Calculated properties

[LDA] simple cubic As (remark: doubtful): density of states within about 0.2 eV of the Fermi level = 0.414 states/eV per atom
[PBEsol] Zr2NbCN2 (space group Immm): density of states within about 0.2 eV of the Fermi level = 0.335 states/eV per atom
[r2SCAN] Os (space group P63/mmc), at 6 GPa: density of states within about 0.2 eV of the Fermi level = 0.550 states/eV per atom, mean Fermi velocity = 8.284 10⁵ m/s, Drude plasma energy (mean over directions) = 8.727 eV, Drude plasma energy (in the basal plane) = 8.209 eV, Drude plasma energy (along c) = 9.680 eV, resistivity times mean free path, ρλ (mean over directions) = 5.510 10⁻¹⁶ Ω m²
[rev-vdW-DF2] HfTi3N4 (space group C2/m), -3% biaxial strain in the (100) plane: density of states within about 0.2 eV of the Fermi level = 0.402 states/eV per atom
[PBEsol] fluorite-type Al2Cu (space group Fm-3m), -2% biaxial strain in the (001) plane: density of states within about 0.2 eV of the Fermi level = 0.277 states/eV per atom, mean Fermi velocity = 11.20 10⁵ m/s, energy relative to the unstrained cell = 7.699 meV/atom
[PBEsol] HgZn2Sn (space group F-43m, no. 216), on the lattice of HgZn2Pb: density of states within about 0.2 eV of the Fermi level = 0.415 states/eV per atom, mean Fermi velocity = 10.92 10⁵ m/s
[PBE+D3] beta-LiPb (space group Pm-3m): density of states within about 0.2 eV of the Fermi level = 0.340 states/eV per atom, mean Fermi velocity = 14.17 10⁵ m/s, shear modulus (Hill average) = 15.18 GPa, Young's modulus (Hill average) = 40.04 GPa, elastic constant C11 = 53.69 GPa, elastic constant C12 = 28.45 GPa
[AM05] beta′-AuZn, +1% biaxial strain in the (001) plane: density of states within about 0.2 eV of the Fermi level = 0.231 states/eV per atom, mean Fermi velocity = 14.88 10⁵ m/s, energy relative to the unstrained cell = -0.059 meV/atom, mean in-plane stress, positive in tension = 0.252 GPa
[PBE+D3(BJ)] ReSTe (space group R3m, no. 160): density of states within about 0.2 eV of the Fermi level = 0.749 states/eV per atom, mean Fermi velocity = 3.207 10⁵ m/s
[LDA (VWN)] CuAl2-type Ta2Ni: density of states within about 0.2 eV of the Fermi level = 1.004 states/eV per atom
[rev-vdW-DF2] In2Al2N3Sb (space group P3m1), -3% biaxial strain in the (0001) plane, other dimensions held: density of states within about 0.2 eV of the Fermi level = 0.136 states/eV per atom, energy relative to the unstrained cell = 27.29 meV/atom, mean in-plane stress, positive in tension = -9.208 GPa
[r2SCAN] ordered NbSe0.5Te1.5, 2D sheet: density of states within about 0.2 eV of the Fermi level = 0.758 states/eV per atom
[revTPSS] NiAs-type AuSn, at 1 GPa: density of states within about 0.2 eV of the Fermi level = 0.318 states/eV per atom, mean Fermi velocity = 11.40 10⁵ m/s
[rev-vdW-DF2] CuInSn2 (space group P-3m1): density of states within about 0.2 eV of the Fermi level = 0.362 states/eV per atom, mean Fermi velocity = 9.274 10⁵ m/s
[GFN1-xTB (tight binding)] NbSe2, 2D sheet, +0.5% biaxial strain in its plane: density of states within about 0.2 eV of the Fermi level = 1.597 states/eV per atom, energy relative to the unstrained cell = 0.359 meV/atom, mean in-plane stress, positive in tension = 0.285 N/m
[GFN1-xTB (tight binding)] Si2CGe (space group Pm), +0.8% uniaxial strain along [001]: density of states within about 0.2 eV of the Fermi level = 0.060 states/eV per atom, energy relative to the unstrained cell = 0.576 meV/atom, uniaxial stress, positive in tension = 1.312 GPa